Calculated properties

DFT-r2SCAN predicts that Ag$_2$AlGaS$_3$Te in P1, No. 1 has a mean distance from Ga to its 3 nearest neighbours of 2.304 Å. DFT-r2SCAN gives Ti$_2$GaB$_3$ in Imm2, No. 44 a mean distance from Ga to its 3 nearest neighbours of 2.029 Å. DFT-r2SCAN gives Na2AlGaS3Te in P1 a mean distance from Ga to its 3 nearest neighbours of 2.289 Å. DFT-r2SCAN gives Y4InGa3Se2 in Pm a mean distance from Ga to its 3 nearest neighbours of 2.504 Å and a mean distance from In to its 3 nearest neighbours of 2.581 Å.